an O vacancy with added 2 F near the interface of amorphous SiO2 on amorphous InGaZnO4 (model 2), 0.4 Å into the amorphous SiO2 from interface 1 | DFT-HSE06 (remark: one site in one model; includes a wider rearrangement of the stack; not checked against measurements) | interstitial-F binding energy (positive if bound) relative to 2 separate F_i 5.4 Å into amorphous SiO2, Fermi energy at the a-InGaZnO4 VBM: 3.65 eV | binding energy (positive if bound) relative to 2 separate atoms of interstitial F 5.4 Å into the amorphous SiO2, Fermi level at mid-gap of amorphous InGaZnO4: 6.28 eV | binding energy of 2 F atoms relative to separate interstitials 5.4 Å into amorphous SiO2 (positive if bound), Fermi level at the amorphous InGaZnO4 conduction-band edge: 5.43 eV